Simulation summary

Task: estimate the r²SCAN+rVV10, with independent particles result for Ba3Sn2 (space group P4/mbm).
Answer: film's extinction coefficient k at 365 nm 1.87 and film's refractive index n at 365 nm 2.11